Compound & Space group & System & Method & Result \\
\hline
LaRhSn2(100) & Cmcm & film thickness 6.8 Å & PBEsol & density of states within about 0.2 eV of the Fermi energy 0.759 states/eV per atom \\
Pd4Ga3Ge & R3 & neutral Pd vacancy (next to 5 Ga, 2 Ge and 6 Pd), 32-atom cell, from the pure elements & PET-MAD-S 1.6 (machine-learned potential) & formation enthalpy 1.47 eV \\